Calculated properties

At the PBEsol on HSE06 geometries level, Pt on Si's site next to interstitial O in diamond cubic Si in Fd-3m (charge +1, spin 1/2, about Cs symmetry, nucleus: Si with 4 Si at 2.35 to 2.37 Å, 4.01 Å from the atom with the most spin, mean of 2 alike) (remark: probably depends on the cell's size; the isotropic part lacks core polarization) shows an isotropic HFCC of ²⁹Si of -11.8 MHz and an anisotropic part b of the silicon-29 hyperfine interaction (where A∥ = a + 2b) of -3.41 MHz.